DFT results

With rev-vdW-DF2//r²SCAN+rVV10, we obtain for the reaction O(surface) + 2 HF(g) → 2 F(surface) + H2O(g) on rearranged form of fluorinated α-Al2O3(1-102), with terminal F and bridging F, after replacing 0.8 O per nm² by 2 F each (1.22 nm² cell) (remark: not checked against measurements; a rebuilt layer, which a real surface needn't reach) a mean reaction energy (from zero up to this coverage) of -1.57 eV.